Formula & Symmetry & System & Theory & Remark & Result \\
\hline
PdNi7Ge4Si4 & Pm & +1.5% biaxial strain in the (001) plane & MACE-MPA-0 (machine-learned potential) & - & strain energy 2.881 meV atom⁻¹; average in-plane stress (σxx + σyy)/2 (tensile > 0) 2.297 GPa \\
Ge4NiPtRu2 & Pm, no. 6 & biaxially strained by +0.8% in the (001) plane & MACE-MPA-0+D3(BJ) (machine-learned potential) & - & strain energy 1.427 meV atom⁻¹; average in-plane stress (σxx + σyy)/2 (tensile > 0) 1.909 GPa \\
Bi2ClO4Y & P4/mmm, no. 123 & +2.25% strain along the [001] axis, no transverse cell relaxation & DFT (PBE) & - & strain energy 1.624 meV atom⁻¹; uniaxial normal stress (compression negative) 1.615 GPa \\
Li2TaNbO6 & R3 & +2.4% uniaxial strain along [0001] & MACE-MPA-0 (machine-learned potential) & - & strain energy 3.666 meV atom⁻¹; uniaxial normal stress (compression negative) 4.574 GPa \\
cubic perovskite CsCaF3 & Pm-3m & +2% biaxial strain in the (001) plane & DFT (PBE) & - & strain energy 3.886 meV atom⁻¹; average in-plane stress (σxx + σyy)/2 (tensile > 0) 1.862 GPa \\
Al6As6GaP & Imm2, no. 44 & shear strain of +1.5% between the [010] and [100] directions & PET-OMat-S+D3(BJ) (machine-learned potential) & - & strain energy 0.493 meV atom⁻¹; shear stress 0.434 GPa \\
HfZrCN & P-6m2 & -2% biaxial strain in the (0001) plane & MACE-MPA-0 (machine-learned potential) & - & strain energy 18.00 meV atom⁻¹; average in-plane stress (σxx + σyy)/2 (tensile > 0) -11.76 GPa \\
Li6SiMoO8 & Pm & +1.5% biaxial strain in the (001) plane & DFT (PBE) & - & strain energy 1.475 meV atom⁻¹; average in-plane stress (σxx + σyy)/2 (tensile > 0) 1.754 GPa \\
K2TaNbO6 & P4/mmm & +1% biaxial strain in the (110) plane, other dimensions held & PET-MAD-S 1.6 (machine-learned potential) & - & strain energy 3.191 meV atom⁻¹; average in-plane stress (σxx + σyy)/2 (tensile > 0) 3.952 GPa \\
ordered MoS0.25Te1.75 & P3m1, no. 156 & ε_biax = +2.4% in the (0001) plane, all other strains zero & rev-vdW-DF2 & doubtful & strain energy 13.45 meV atom⁻¹ \\
GeSeSn2Te2 & P-3m1, no. 164 & biaxially strained by +0.8% in the (0001) plane & BLYP & doubtful & strain energy 0.819 meV atom⁻¹ \\
GeHg4Se8Sn & C2, no. 5 & uniaxial strain ε = +3.6% along [010] & DFT (r2SCAN) & - & strain energy 2.998 meV atom⁻¹; uniaxial normal stress (compression negative) 0.961 GPa \\
chalcopyrite copper indium selenide & I-42d, no. 122 & uniaxial strain ε = +2% along [001] & DFT (PBE) & - & strain energy 1.031 meV atom⁻¹ \\
Na2Ti2Sb2O & I4/mmm & +2.4% biaxial strain in the (110) plane & MACE-MPA-0 (machine-learned potential) & - & strain energy 8.051 meV atom⁻¹; average in-plane stress (σxx + σyy)/2 (tensile > 0) 2.414 GPa \\
Ag3Au2PdSn2 & Pm, no. 6 & biaxially strained by +1% in the (010) plane & PET-OMat-S (machine-learned potential) & - & strain energy 1.177 meV atom⁻¹; average in-plane stress (σxx + σyy)/2 (tensile > 0) 0.977 GPa \\
RuPdGe2 & P21 & -1.2% biaxial strain in the (001) plane & DFT (PBE) & - & strain energy 2.142 meV atom⁻¹; average in-plane stress (σxx + σyy)/2 (tensile > 0) -1.894 GPa \\
rock-salt magnesium monoxide & - & biaxially strained by -1.6% in the (111) plane & DFT (PBEsol) & - & strain energy 6.088 meV atom⁻¹; average in-plane stress (σxx + σyy)/2 (tensile > 0) -6.671 GPa \\
CdCl2-type nickel dichloride & R-3m, no. 166 & ε_biax = -4.5% in the (0001) plane, all other strains zero & MACE-MPA-0+D3(BJ) (machine-learned potential) & - & strain energy 42.23 meV atom⁻¹; average in-plane stress (σxx + σyy)/2 (tensile > 0) -7.991 GPa \\
Ge3Si2Sn & P3m1, no. 156 & uniaxial strain ε = +1% along [0001] & GFN1-xTB (tight binding) & - & strain energy 0.828 meV atom⁻¹; uniaxial normal stress (compression negative) 1.072 GPa \\
cuprous iodide & - & sheet, uniaxial strain εyy = -1.5%, y in-plane and ⊥ shortest lattice vector & DFT (PBE) & - & strain energy 0.861 meV atom⁻¹; uniaxial stress (tension positive) -0.477 N/m \\
MgY2NiAg & Cmmm & +3% biaxial strain in the (100) plane & PET-OMat-S (machine-learned potential) & - & strain energy 10.99 meV atom⁻¹; average in-plane stress (σxx + σyy)/2 (tensile > 0) 2.567 GPa \\
Pb4Sn3Se7 & R-3m & +1% biaxial strain in the (0001) plane & vdW-DF & - & strain energy 1.616 meV atom⁻¹; average in-plane stress (σxx + σyy)/2 (tensile > 0) 0.687 GPa \\
Al5GaP2Sb4 & Cm, no. 8 & uniaxial strain ε = +4.5% along [010] & DFT (PBEsol) & - & strain energy 13.50 meV atom⁻¹; uniaxial normal stress (compression negative) 3.632 GPa \\
C15 Fe2Zr & Fd-3m, no. 227 & uniaxial strain ε = -1.5% along [110] & MACE-MPA-0 (machine-learned potential) & - & strain energy 1.775 meV atom⁻¹; uniaxial normal stress (compression negative) -2.556 GPa \\